ZrSnS4 (space group Imma), (110) surface, 5.1 Å film / PBE / γ_surf: 0.3 J/m^2
CrB-type VB (space group Cmcm), (001) surface, 8.9 Å film / r²SCAN (remark: doubtful: it includes the strain energy of another functional's geometry) / γ_surf: 4.0 J/m^2
TiCoNiAl(110) slab (space group P4mm), 6.3 Å thick / PBE / γ_surf: 1.6 J/m^2
B6As (space group R-3m), (10-11) surface, 9.7 Å film / PBE (remark: doubtful: it includes the strain energy of another functional's geometry) / γ_surf: 2.6 J/m^2
Zn3SSeTe(11-20) slab (space group P3m1), 8.2 Å thick / Stillinger-Weber (force field) / γ_surf: 0.8 J/m^2
Ta3CN2(010) slab (space group Amm2), 13.7 Å thick / PBEsol / γ_surf: 3.5 J/m^2
zinc-blende ZnSe(110) slab, 11.8 Å thick / LDA / γ_surf: 0.5 J/m^2; vs measured: surface energy = 0.6 J/m² ((110) face, fracture energy, fracture experiments)
hcp Zn (space group P63/mmc), (10-10) surface, 13.8 Å film / PBEsol (remark: doubtful: it includes the strain energy of another functional's geometry) / γ_surf: 1.0 J/m^2; vs measured: Zn (P63/mmc): mean surface energy = 0.83 J/m² (at melting point)
ZrGe (space group Pnma), (010) surface, 7.9 Å film / LDA (remark: doubtful: it includes the strain energy of another functional's geometry) / γ_surf: 1.8 J/m^2
InGaPAs(010) slab (space group Cm), 4.1 Å thick / PET-OMat-S+D3(BJ) (machine-learned potential) / γ_surf: 0.6 J/m^2
Sc2AlN3(110) slab (space group I4/mmm), 4.4 Å thick / LDA (remark: doubtful: it includes the strain energy of another functional's geometry) / γ_surf: 1.4 J/m^2
Li (space group Fm-3m), (001) surface, 4.3 Å film / PET-OMat-S (machine-learned potential) / γ_surf: 0.4 J/m^2
Ni2AuSn(001) slab (space group Cmcm), 4.3 Å thick / PBE (remark: doubtful: it includes the strain energy of another functional's geometry) / γ_surf: 0.9 J/m^2
cubic V4GaS8(001) slab, 4.8 Å thick / r²SCAN (remark: doubtful: it includes the strain energy of another functional's geometry) / γ_surf: 0.4 J/m^2
CsRbLu2Se4(010) slab (space group C2/m), 4.2 Å thick / PBE / γ_surf: 0.3 J/m^2
CoB(001) slab (space group Pnma), 5.8 Å thick / AM05 (remark: doubtful: it includes the strain energy of another functional's geometry) / γ_surf: 3.6 J/m^2
ordered InAs0.5P0.5(11-20) slab (space group P3m1), 4.2 Å thick / LDA / γ_surf: 0.6 J/m^2
LaYSb2 (space group R-3m), (11-20) surface, 4.5 Å film / PBE / γ_surf: 0.8 J/m^2
ordered Sn0.5Si0.5O2(010) slab (space group Cmmm), 12.9 Å thick / PBEsol / γ_surf: 1.2 J/m^2
Fe3Co(010) slab (space group Cmmm), 8.1 Å thick / EAM (force field) / γ_surf: 1.6 J/m^2
TiVSi4(010) slab (space group Amm2), 3.5 Å thick / PET-OMAD-S (machine-learned potential) / γ_surf: 2.2 J/m^2
TaAsP(010) slab (space group C2/m), 5.0 Å thick / PBEsol / γ_surf: 2.1 J/m^2
rock-salt TiN (space group Fm-3m), (001) surface, 4.2 Å film / LDA (VWN) (remark: doubtful: it includes the strain energy of another functional's geometry) / γ_surf: 1.8 J/m^2
In2AlPAs2(010) slab (space group Cm), 8.2 Å thick / PET-MAD-S 1.6 (machine-learned potential) / γ_surf: 0.7 J/m^2
rock-salt PbTe(001) slab, 9.7 Å thick / SevenNet-0 (machine-learned potential) / γ_surf: 0.2 J/m^2
B33 ZrNi (space group Cmcm), (001) surface, 4.0 Å film / EAM (force field) / γ_surf: 2.1 J/m^2
NbMn (space group R-3m), (10-10) surface, 6.0 Å film / PBE (remark: doubtful) / γ_surf: 2.1 J/m^2
NiAuSn2(11-20) slab (space group P-3m1), 8.4 Å thick / LDA (remark: doubtful: it includes the strain energy of another functional's geometry) / γ_surf: 1.2 J/m^2
ordered W0.5Mo0.5N(11-20) slab (space group P3m1), 5.8 Å thick / LDA (remark: doubtful: it includes the strain energy of another functional's geometry) / γ_surf: 1.9 J/m^2
L10 PtFe (space group P4/mmm), (110) surface, 7.6 Å film / PBE (remark: doubtful: it includes the strain energy of another functional's geometry) / γ_surf: 2.2 J/m^2
LiAsSe2 (space group Cc), (010) surface, 13.5 Å film / PW91 (remark: doubtful: it includes the strain energy of another functional's geometry) / γ_surf: 0.2 J/m^2
PbSnTe2 (space group R-3m), (11-20) surface, 6.8 Å film / WC (remark: doubtful: it includes the strain energy of another functional's geometry) / γ_surf: 0.6 J/m^2